DFT results

* the reaction acac* + HI* → Hacac* + I* on Rh(111), Hacac: acetylacetone (enol), acac: acetylacetonate: rev-vdW-DF2 (remark: this method missed its lab check; no saddle, as the path falls straight to the products; the top lies below the separated reactants or products) energy of the highest point on the proposed path relative to the reactants adsorbed separately -0.10 eV
* hydrogenation of the surface acac ligand to Hacac* by HCOOH*, leaving HCOO*, on Cu(111), Hacac: acetylacetone (enol), acac: acetylacetonate: optB88-vdW//rev-vdW-DF2 (remark: the same calculation in rev-vdW-DF2 missed its lab check; no saddle, as the path falls straight to the products; the top lies below the separated reactants or products) energy of the highest point on the proposed path relative to the reactants adsorbed separately -0.11 eV